DFT results

Task: estimate the r2SCAN+rVV10 result for a free-standing (01-12) film of 8 cation layers cut from α (corundum, R-3c) Al2O3 (indexed on a 4.8 × 4.8 × 13.0 Å cell, with 1 × (3 O replaced by 2 N) on each face per 24 Å² cell) (remark: not checked against measurements).
Answer: surface stress f along the 4.75 Å cell axis (f > 0 for tension) -0.52 N/m, surface stress ⊥ 4.75 Å cell edge (+ tensile, − compressive) -0.58 N/m and abs. shear surface stress (along the 4.75 Å cell axis) 0.00 N/m